Simulation summary

r2SCAN meta-GGA gives RhPtZnCd [Pmmm] a ρ(300 K) of 5.2 uOhm cm.